First-principles data

1. Ba3FeS5 [Pnma], at a temperature of 300 K: r²SCAN+rVV10 frequency below which heat is carried (50%) 32 cm-1, frequency below which heat is carried (90%) 139 cm-1